{"formula": "monoclinic hafnium(IV) oxide", "case": "tin on the hafnium site adjacent to a nitrogen interstitial, charge +2, spin 1/2, about C1 symmetry, nucleus: O with 1 N at 1.37 Å and 3 Hf at 2.24 to 2.41 Å, 1.37 Å from the atom with the most spin", "xc": "DD-PBE0 on HSE06 geometries", "isotropic hyperfine interaction with the oxygen-17 nucleus [MHz]": -12.7, "anisotropic ¹⁷O hyperfine coupling constant b (A∥ = a + 2b) [MHz]": -20.8, "¹⁷O quadrupole coupling constant [MHz]": -11.9, "N↑ − N↓ in the atom's Voronoi cell [electrons]": 0.106}
{"formula": "(101) face of α-cristobalite (SiO2) bearing 4.9 single silanols (≡Si–OH) per square nanometre", "case": "reaction In-O-H* + ZnEt2 → In-O-ZnEt* + C2H6 (next cycle's ligand exchange; following O-H* + InMe3 → O-InMe2* + CH4 and then O-InMe2* + H2O → O-InMe(OH)* + CH4 and then O-InMe(OH)* + H2O → O-In(OH)2* + CH4; the grafted In is bonded to one O and one OH of the surface), 1.63 nm² surface cell", "xc": "r2SCAN+rVV10", "remark": "this method missed its lab check on barriers; the starting surface has a lower form", "intrinsic activation energy (adsorbed state to transition state) [eV]": 0.70, "transition-state energy relative to the separated reactants [eV]": -0.08, "overall ΔE‡ including the desorption step (greatest rise from any state to any that follows it) [eV]": 0.70}